Calculated properties

formula, system, method, remark, solute segregation energy to the lowest-energy site from a substitutional site in bulk Ru (negative if bound) [eV]
Zr solute at the Σ7(213̄0)[0001] STGB in hcp Ru, areal solute density 1/0.61 nm⁻², PBEsol, the same calculation in r2SCAN missed its lab check, -2.24